Within LAK on r2SCAN geometries, a Zn atom (bonded to 4 O; 2.52 Å from the defect) at interstitial H (charge -1; as a hydroxyl; nearest metals Ga at 2.5 Å, Zn at 2.5 Å, In at 2.7 Å, Zn at 3.0 Å and In at 3.1 Å) in low-density amorphous InGaZnO$_4$ (5.24 g/cm³) (remark: such values missed their lab check; a learned potential made the glass; it may ionize in a larger cell; metals trap two of the electrons, and in HSE06 such forms are almost never as stable as charge +1; includes a lasting rearrangement of the glass) is found to have a C_Q(⁶⁷Zn) of 26.9 MHz.